BiNb3O10 [P-1, no. 2] was studied in DFT-r2SCAN, where its energy of a vacancy of O in a face equals -0.17 eV.
Within r2SCAN+U, Ni2MoO6 [P42/mnm, no. 136] (element: O) is found to have an energy of a vacancy of O in a face of -0.31 eV.
Within r2SCAN+U, Y2NiCrO6 [P21/c, no. 14] (element: O) is found to have an energy of a vacancy of O in a face of 1.71 eV.
Ni2In2O7 [Fd-3m, no. 227] (element: O) was studied in r2SCAN+U, where its energy of a vacancy of O in a face equals 1.73 eV.
SrBi2O6 [P-31m, no. 162] (element: O) was studied in DFT-r2SCAN, where its energy of a vacancy of O in a face equals 0.84 eV.
W9PoO30 [P-1, no. 2] (element: O) was studied in r2SCAN+U, where its energy of a vacancy of O in a face equals -0.19 eV.
Within r2SCAN+U, calcium metavanadate (CaV2O6) [C2/m, no. 12] (element: O) is found to have an energy of a vacancy of O in a face of 3.24 eV.
Within r2SCAN+U, Li2PbW2TeO12 [P2/c, no. 13] (element: O, face: (0 1 0)) is found to have an energy of a vacancy of O in a face of 0.10 eV.
Within r2SCAN+U, CoVO4 [I41md, no. 109] is found to have an energy of a vacancy of O in a face of 0.31 eV.
Within DFT-r2SCAN, Na13Nb4O17 [P-1, no. 2] (element: O, face: (1 1 1)) is found to have an energy of a vacancy of O in a face of -0.23 eV.
copper molybdate-III (element: O) was studied in r2SCAN+U, where its energy of a vacancy of O in a face equals 2.85 eV.
Within DFT-r2SCAN, Y3BiO7 [Pnma, no. 62] is found to have an energy of a vacancy of O in a face of 0.51 eV.
MoTeO6 [P21/c] (element: O, face: (0 0 1)) was studied in r2SCAN+U, where its energy of a vacancy of O in a face equals -0.15 eV.
Within r2SCAN+U, WTeO6 [R-3, no. 148] (element: O) is found to have an energy of a vacancy of O in a face of 1.12 eV.
Ag2V2O7 [C2/c, no. 15] (element: O) was studied in r2SCAN+U, where its energy of a vacancy of O in a face equals 0.44 eV.
Ba2CaCrO6 [Fm-3m, no. 225] (element: O) was studied in r2SCAN+U, where its energy of a vacancy of O in a face equals -0.05 eV.
Within r2SCAN+U, PbZn2O4 [P4122, no. 91] (element: O) is found to have an energy of a vacancy of O in a face of 0.77 eV.
pyrochlore Lu2V2O7 [Fd-3m, no. 227] (element: O) was studied in r2SCAN+U, where its energy of a vacancy of O in a face equals 2.23 eV.
vanadium pentoxide (V2O5) [P42/mbc, no. 135] (element: O) was studied in r2SCAN+U, where its energy of a vacancy of O in a face equals 1.70 eV.
Within r2SCAN+U, Cs2CuV2O8 [P21, no. 4] (element: O, face: (0 0 1)) is found to have an energy of a vacancy of O in a face of -1.04 eV.
Within DFT-r2SCAN, Y2Th2UO10 [R-3m, no. 166] (element: O) is found to have an energy of a vacancy of O in a face of 3.90 eV.
barium metatantalate (BaTa2O6) [P-31m, no. 162] (element: O) was studied in DFT-r2SCAN, where its energy of a vacancy of O in a face equals 5.74 eV.
Within r2SCAN+U, ZrV4O12 [R-3, no. 148] (element: O) is found to have an energy of a vacancy of O in a face of 2.74 eV.
NaPbVO5 [C2/c, no. 15] (element: O) was studied in r2SCAN+U, where its energy of a vacancy of O in a face equals 0.60 eV.
Ca3MoO6 [R-3c, no. 167] (element: O) was studied in DFT-r2SCAN, where its energy of a vacancy of O in a face equals 4.88 eV.
potassium iron(III) pyrophosphate (KFeP2O7) [P21/c, no. 14] was studied in r2SCAN+U, where its energy of a vacancy of O in a face equals 3.96 eV.
Ca10CoCr9O40 [I-4m2, no. 119] (element: O) was studied in r2SCAN+U, where its energy of a vacancy of O in a face equals -0.67 eV.
PaVSiO7 [P213] (element: O) was studied in DFT-r2SCAN, where its energy of a vacancy of O in a face equals 3.33 eV.
Within r2SCAN+U, La16CuNi7O32 [P-1, no. 2] (element: O, face: (1 -1 0)) is found to have an energy of a vacancy of O in a face of 3.26 eV.
Mg2NiO3 [C2/m, no. 12] was studied in r2SCAN+U, where its energy of a vacancy of O in a face equals 5.84 eV.
TaWO5 [C2/c] was studied in r2SCAN+U, where its energy of a vacancy of O in a face equals 3.95 eV.
GeV2MoO10 [P4/n, no. 85] was studied in r2SCAN+U, where its energy of a vacancy of O in a face equals 2.16 eV.